Simulation summary

Task: estimate the DFT (r2SCAN) result for Ga substituting for V in UV2O6 (space group P-31m) (1 in 6) (remark: doubtful).
Answer: electronic DOS in a window of about ±0.4 eV centered on the Fermi energy 0.328 states/eV per atom and near-E$_F$ spin polarization 99.93 %

Q: What does OFR2 give for selenium (Se) (space group No. 63)?
A: The electronic DOS in a window of about ±0.2 eV centered on the Fermi energy is 0.278 states/eV per atom.

Task: estimate the DFT (PBEsol) result for a neutral Ni vacancy in K3NiO2 (space group P41212) (24-atom cell) (remark: doubtful).
Answer: calculated largest gap near E$_F$ 0.940 eV

Q: What does DFT (PBEsol) give for a Cd$_2$HgSe$_2$Te(11$\bar{2}$0) slab (space group No. 156) (4.4 Å film)?
A: The γ$_{surf}$ is 0.2 J m-2.

Task: estimate the revTPSS result for a neutral P vacancy (next to 4 B) in Al$_2$B$_4$N$_3$P$_3$ (space group No. 21) (48-atom cell).
Answer: calculated E$_{LUMO}$ − E$_{HOMO}$ 0.000 eV

Task: estimate the DFT (r2SCAN) result for Co$_{11}$Pb$_4$Si (space group No. 221) (remark: doubtful).
Answer: orbital contribution to the magnetic moment of the most magnetic element 0.055 Bohr magnetons

Q: What does RS-DDH give for Si at the C position in calcite calcium carbonate (space group No. 167) (1 in 8)?
A: The calculated largest gap near E$_F$ is 8.288 eV and the calculated E$_{LUMO}$ − E$_{HOMO}$ is 8.288 eV.

Q: What does DD-RSH-CAM give for Cs$_2$PtP$_2$ (space group No. 63)?
A: The calculated largest gap near E$_F$ is 2.244 eV and the calculated E$_{LUMO}$ − E$_{HOMO}$ is 2.244 eV.

Q: What does DFT (PBEsol) give for Ti$_{11}$PdIr$_4$ (space group No. 5) (middle pair)?
A: The electronic DOS in a window of about ±0.4 eV centered on the Fermi energy is 1.106 states/eV per atom and the defect–defect interaction energy (negative if attractive) is 0.156 eV.

Task: estimate the rVV10 result for a TaCu(101) slab (space group No. 129) (10.4 Å film) (remark: doubtful: it includes the strain energy of another functional's geometry).
Answer: γ$_{surf}$ 2.4 J m-2

Task: estimate the DFT (PBEsol) result for the (11-20) surface of Ti3Ru4Zn (space group R-3m) (8.6 Å film).
Answer: electronic DOS in a window of about ±0.2 eV centered on the Fermi energy 0.778 states/eV per atom

Q: What does r2SCAN+SOC give for Zr substituting for Ta (site 3 of 3) in Ta3TiVC5 (space group R3m) (1 in 12) (remark: doubtful: the cells may differ in a second way, such as a distortion that only some of them made, so their differences needn't come from the stated change)?
A: The ΔE$_{sub}$ is -0.6 eV.